Simulation summary

Q: What does DFT (r2SCAN) give for K_Ru in Al3Ru2 (I4/mmm) (element-rich limits at μi = μi(pure element) or where a vacancy formation energy reaches zero, other compounds neglected) (remark: not checked against measurements; may not be converged with the cell's size)?
A: The K impurity formation energy in the Ru-rich limit, referenced to bulk K is 6.93 eV and the K impurity formation energy in the Al-rich limit, referenced to bulk K is 5.02 eV.

Task: estimate the RPBE result for a single Ir atom adsorbed at the B step edge (triangular microfacet) of Hf(0001) (remark: the same calculation in r2SCAN+rVV10 missed its lab check on barriers; the adatom is metastable, as it's lower once it enters or rearranges the surface).
Answer: migration barrier on the upper terrace, by hopping 0.323 eV, activation energy for adatom hopping along the foot of the step 0.227 eV and saddle-point energy for step descent by exchange relative to the terrace-diffusion saddle point 0.245 eV

Task: estimate the optB88-vdW//rev-vdW-DF2 result for the Ta(CH3)3Cl2* → Ta(CH3)2Cl2* + CH3* step on Si-terminated TaSi2(10-12) already holding 6.5 CH3* per nm² (periodic surface cell of 1.53 square nanometres) (remark: the same calculation in rev-vdW-DF2 missed its lab check on clean surfaces' barriers; the surface itself rearranges; the layer rearranges into a higher form than its reference, and a lower one may exist; it binds differently on the clean surface).
Answer: transition-state energy relative to that on the clean surface, both referenced to the gas phase 1.63 eV

Q: What does r2SCAN-D4/SMD//B3LYP-D4 give for Si–O bond breaking by OH⁻ in aqueous solution for Si(C6H5)(OH)2–OSiH3, a cluster model of a low-k dielectric film or silane monolayer (with 3 extra explicit water molecules and 1 M etchant, via an associative route) (remark: this method missed its lab check)?
A: The G(reactant complex) − G(separated reactants) at 25 °C is -18.1 kJ/mol, the ΔG_TS1 relative to the sum of the isolated reactants (Si–O bond making, T = 25 °C) is 29.4 kJ/mol, the free energy of the adduct intermediate relative to the isolated reactants at 25 °C is 10.9 kJ/mol, the ΔG of TS2 vs. separated reactants (Si–O cleavage, 25 °C) is 29.0 kJ/mol and the Gibbs free energy of the product complex relative to the separated reactants at 25 °C is -23.2 kJ/mol.

Task: estimate the DFT (r2SCAN) result for vacancy-mediated migration of tantalum in Ti3SiC2 (P63/mmc) (starting from Ta_Si + V_Si, lowest-energy pair with Ta moved to the Ti site).
Answer: QB(Ta, TS) from Bader charge analysis -0.56 e, transition-state tantalum magnetic moment 0 μ_B, relaxation volume at the saddle point 4.7 Å^3, minimum Ta-Ti distance at the transition state 2.51 Å, minimum Ta-Si distance at the transition state 2.57 Å and minimum Ta-C distance at the transition state 3.25 Å

Task: estimate the DFT (r2SCAN) result for an ordered substitutional alloy with Sb occupying 1/16 of the Ru sites in Ru (P63/mmc) (P-6m2 Ru15Sb cell, zero net charge, [0001] tensile loading, transverse and shear stresses relaxed) (remark: run without spin, though a magnetic state lies lower at the highest stress).
Answer: separation of the neighboring ruthenium atoms pulled apart most under tensile loading to 0% strain 2.726 Å, separation of the neighboring ruthenium atoms pulled apart most under tensile loading to 1% strain 2.746 Å, separation of the neighboring ruthenium atoms pulled apart most under tensile loading to 2.5% strain 2.778 Å, separation of the neighboring ruthenium atoms pulled apart most under tensile loading to 5% strain 2.837 Å, separation of the neighboring ruthenium atoms pulled apart most under tensile loading to 7.5% strain 2.902 Å and separation of the neighboring ruthenium atoms pulled apart most under tensile loading to 8.8% strain 2.943 Å

Q: What does hybrid DFT (HSE06) give for Si_i in ordered GeSe0.75S0.25 (P-1) (atomically ordered alloy) (remark: a lower state may be missing; this method missed its lab check)?
A: The (2+/0) transition level above the valence band is 0.71 eV, the (2+/0) transition level below the conduction band is 0.75 eV, the (0/2-) transition level above the valence band is 0.73 eV and the (0/2-) transition level below the conduction band is 0.74 eV.

Q: What does HSE06 on r2SCAN+rVV10 geometries give for γ-InSe (R3m) doped with Sn on 6.25% of the In sites (1.1×10²¹ cm⁻³) (bulk van der Waals crystal, ordered neutral dopants on the site next to 3 Se and 1 In in the layer's upper half along z, lattice fixed at undoped-host r2SCAN+rVV10 values, 3m site, without spin-orbit coupling) (remark: not checked against measurements)?
A: The calculated EC − EV of the undoped host is 1.119 eV.

Task: estimate the RPBE//rev-vdW-DF2 result for cleavage of WOCl4* into WOCl3* + Cl* on a tetragonal WSi2(112) slab terminated by Si and pre-covered by 4.8 CH3 per nm² (periodic surface cell of 1.24 square nanometres) (remark: includes a transfer of charge that depends on the cell, and is probably overstated; the surface itself rearranges; the layer rearranges into a higher form than its reference, and a lower one may exist; DFT didn't follow the whole path).
Answer: activation barrier relative to the adsorbed reactant 2.84 eV

Q: What does r2SCAN + harmonic transition-state theory give for a Si dangling bond (backed by two Si and one Ge) near the interface of HfO2/SiO2 on Si0.75Ge0.25(001) strained to Si (0.4 Å into the Si0.75Ge0.25 from interface 1, the upper (001) face of Si0.75Ge0.25 against SiO2, total charge 0, reaction: Si-H + HF → Si-F + H2) (remark: one path at one site in one model; only H's modes are counted; no tunnelling; not checked against measurements)?
A: The forward kinetic isotope effect, kH/kD, at 125 °C is 2.6, the forward kinetic isotope effect, kH/kD, at 400 °C is 1.9, the kH/kD for the reverse reaction at 125 °C is 2.1 and the kH/kD for the reverse reaction at 400 °C is 2.0.

Task: estimate the hybrid DFT (HSE06) result for the (F_O + F_O) complex in m-ZrO2 (charge +1, spin 1/2, on the O site with 3 Zr at a mean 2.09 Å and the O site with 3 Zr at a mean 2.09 Å, about C1 symmetry, nucleus: Zr with 5 O at 2.11 to 2.20 Å and 2 F at 2.21 Å, with the most spin) (remark: hardly checked against measurements for such a metal; much of the isotropic part may be the PAW potential's error; the isotropic part is numerically unsure by about 3 MHz; the orbital term is left out, and may be large; the isotropic part lacks core polarization).
Answer: isotropic component of the ⁹¹Zr hyperfine tensor 86.8 MHz

Task: estimate the rev-vdW-DF2 result for single O atom on the (111) facet of NiSi terminated by both Ni and Si, precovered with 13.0 O per square nanometre (periodic surface cell of 1.16 square nanometres) (remark: the surface itself rearranges; the layer rearranges into a lower form than its reference; the layer has a lower arrangement that the search missed; may include a further rebuilding of the surface).
Answer: q_ads (Bader) -1.68 e, Δφ on adsorption -0.02 eV and ω_max of the adsorbate (harmonic) 618 cm⁻¹